Computed values

formula & space group & system & method & remark & result \\
\hline
CoNiSi$_{4}$ & P4/mmm, tetragonal & uniaxially strained by -2% along [001] & GFN1-xTB (tight binding) & - & lowest optical phonon at the zone centre (negative if imaginary) -55.76 cm⁻¹ \\
La$_{3}$Sc$_{2}$As$_{5}$ & C2/m, monoclinic & P = 6 GPa & DFT (PBEsol) & - & density of states within about 0.2 eV of the Fermi level 0.163 states/eV per atom \\
CsGaRe2O6 & P4/mmm & -2% biaxial strain in the (001) plane & DFT (PBEsol) & doubtful & net moment 0.05 μB/atom \\
ZrHfSi$_{2}$ & Pmmm, orthorhombic & keeping the ZrTiSi$_{2}$ lattice & DFT-LDA & doubtful & density of states within about 0.2 eV of the Fermi level 0.378 states/eV per atom \\